Calculated properties

According to r²SCAN+U, Bi2NiPdO6 in P21/c, no. 14 has an effective mass of electrons of 1.30 mₑ.

At the r²SCAN+rVV10 level, BaBi2F12 in P1, no. 1 shows an effective mass of electrons of 1.30 mₑ.

According to r²SCAN, AmNbO4 in P2/c, no. 13 has an effective mass of electrons of 8.80 mₑ.

At the r²SCAN level, Cs3K2TcO6 in C2/m, no. 12 shows an effective mass of electrons of 1.60 mₑ.

According to r²SCAN+rVV10, Li3AmBr6 in C2, no. 5 has an effective mass of electrons of 12.00 mₑ.

At the r²SCAN level, LiTlGeF6 in P312, no. 149 shows an effective mass of electrons of 0.93 mₑ.

At the r²SCAN level, Lu2TiO5 in Cmcm, no. 63 shows an effective mass of electrons of 5.40 mₑ.

According to r²SCAN+rVV10, C5H6N2O4 in C2/c, no. 15 has an effective mass of electrons of 5.60 mₑ.

According to HSE, Ba4Ir6O19 in I23, no. 197 has an effective mass of electrons of 8.10 mₑ.

At the r²SCAN level, LaBiCu2O2S2 in P4mm shows an effective mass of electrons of 0.31 mₑ.

At the r²SCAN level, Cu2ZnSnSe2S2 in Fmm2, no. 42 shows an effective mass of electrons of 0.09 mₑ.

At the r²SCAN level, BaZrNb2O8 in P-3m1, no. 164 shows an effective mass of electrons of 1.20 mₑ.

At the r²SCAN+U level, Y2BiFeO7 in Imma, no. 74 shows an effective mass of electrons of 0.57 mₑ.

According to r²SCAN, IrSn3S in C2/c has an effective mass of electrons of 0.23 mₑ.

At the r²SCAN level, CsAuC2 in P4/mmm shows an effective mass of electrons of 0.43 mₑ.

According to r²SCAN+rVV10, K2PbNpS4 in P2/m has an effective mass of electrons of 14.00 mₑ.

According to r²SCAN+rVV10, K2SmBiSe4 in P2/m, no. 10 has an effective mass of electrons of 0.37 mₑ.

At the r²SCAN+U level, Ac2NiSnO6 in P21/c, no. 14 shows an effective mass of electrons of 1.40 mₑ.

According to r²SCAN, Ba3SrBiO6 in R-3, no. 148 has an effective mass of electrons of 1.30 mₑ.

According to r²SCAN+rVV10, Cs2LiAlSb2 in Ibam, no. 72 has an effective mass of electrons of 0.55 mₑ.

According to r²SCAN, anatase-type TaON has an effective mass of electrons of 0.41 mₑ.

According to r²SCAN+rVV10, InCrSe3 in Cmc21 has an effective mass of electrons of 10.00 mₑ.

At the r²SCAN+U level, In3UBr2Cl6 in C2/m shows an effective mass of electrons of 0.69 mₑ.

At the r²SCAN level, Li5GaO4 in Pbca, no. 61 shows an effective mass of electrons of 0.57 mₑ.